First-principles data

With GGA-PBEsol, we obtain for Al5CuRh4 (space group P4/mmm, #123) a density of states within about 0.2 eV of the Fermi energy of 0.240 states/eV per atom, a Voigt–Reuss–Hill shear modulus of 103.1 GPa, a Hill Young's modulus EH of 262.5 GPa, a C11 of 320.8 GPa, a C12 of 127.8 GPa and a C13 of 138.6 GPa.
With HISS, we obtain for Ni2W (space group Immm, #71) a B0 of 297 GPa.
Calculations on ordered Mg0.75Hg0.25O (space group P-6m2, #187) with DFT-LDA yield an average volume per atom of 13 A^3/atom.
With GGA-PBEsol, we obtain for NbAu3Te4 (space group P-43m, #215) (remark: without LO-TO splitting) a highest Γ-point phonon frequency of 225 cm^-1.